First-principles data

Calculations on Ga4BaO7 (space group No. 31) (+1% (001) biaxial strain) with SevenNet-l3i5 (machine-learned potential) yield a cell volume per atom of 15.3 Å3/atom.
With HSE, we obtain for PdFr2H4 (space group No. 139) an elastic stiffness c13 of 7.94 GPa, an elastic stiffness c33 of 23.14 GPa, an elastic stiffness c44 of 4.47 GPa, a Hill-averaged Poisson ratio of 0.320, a longitudinal wave speed c_L in a polycrystal of 1.877 km s⁻¹ and a polycrystalline transverse sound velocity of 0.967 km s⁻¹.
With PET-OMat-S (machine-learned potential), we obtain for ordered InAs0.25Sb0.75 (space group No. 121) a bulk modulus B_0 of 38 GPa.
Calculations on ZnLuGe (space group No. 194) with HSE (remark: doubtful: it relaxed to a cell whose proportions differ from the given one's by over 8%; without LO-TO splitting) yield a highest phonon wavenumber at q = 0 (without LO–TO splitting) of 281 cm^-1.
Calculations on IrP (space group No. 62) with SevenNet-0 (machine-learned potential) (remark: doubtful: it relaxed to a cell whose proportions differ from the given one's by over 8%) yield an E_f of -0.57 eV/atom.
With HSE, we obtain for Cs2PdF6 (space group Fm-3m) (on the lattice of Fr2PdF6) a calculated smallest direct gap of 4.771 eV, a Voigt–Reuss–Hill shear modulus of 5.38 GPa, a Hill Young's modulus E_H of 13.82 GPa, an elastic stiffness c11 of 18.96 GPa, an elastic stiffness c12 of 6.63 GPa and an elastic stiffness c44 of 4.91 GPa.
With PET-MAD-S 1.6 (machine-learned potential), we obtain for AgPtIr2W4 (space group No. 25) (+0.5% (001) biaxial strain) a strain energy of 1.215 meV per atom and a mean in-plane stress σ_∥ (positive = tensile) of 2.512 GPa.
With WC, we obtain for CrCuSrS3 (space group No. 11) (parallel spin alignment) a net magnetization of 0.50 Bohr magnetons per atom.
Calculations on AlAs (space group No. 63) with DFT-LDA (remark: doubtful) yield an average v_F of 5.763 10⁵ m/s.
Calculations on Bi2CoO6 (space group No. 162) with LAK (remark: doubtful: it includes the strain energy of another functional's geometry) yield an E_f of -0.93 eV/atom.
With revTPSS, we obtain for FeSc2Mg (space group No. 123) (remark: doubtful) an average v_F of 3.343 10⁵ m/s.
Calculations on FeLaMg2Ba (space group No. 123) (-1% (001) biaxial strain) with GGA-PBEsol yield a N(E) within ~0.2 eV of E_F of 0.917 states/eV per atom, a strain energy of 1.172 meV per atom and a mean in-plane stress σ_∥ (positive = tensile) of -0.725 GPa.
With r²SCAN, we obtain for Sn4PtNiFe2Nb4 (space group No. 82) an elastic stiffness c33 of 289.5 GPa, an elastic stiffness c44 of 70.14 GPa, a Hill-averaged Poisson ratio of 0.302, a longitudinal wave speed c_L in a polycrystal of 5.402 km s⁻¹, a polycrystalline transverse sound velocity of 2.876 km s⁻¹ and a Debye temperature derived from elastic moduli of 363.2 K.
With r2SCAN+D3(BJ), we obtain for TaSn2VTe7Se (space group No. 6) (at 8 GPa) an optical reflectivity at a wavelength of 589 nm of 49.40 %, a n(589 nm) of 3.124, an imaginary part of the refractive index at 589 nm of 2.773, a n(193 nm) of 1.507 and an imaginary part of the refractive index at 193 nm of 2.195.
Calculations on SiAs2O7 (space group No. 176) with r²SCAN yield a conduction-band effective mass of 0.54 m₀.
With TM, we obtain for ordered TiS0.8Se1.2 (space group No. 8) (Cm-type order, 47% pairs of dissimilar atoms) a calculated energy band gap of 0.00 eV.